{"formula": "orthorhombic Ti3Ru3IrRh2Al3", "sg": "Imm2, orthorhombic", "xc": "r2SCAN", "average distance from Ir to its 8 nearest neighbors [angstrom]": 2.623}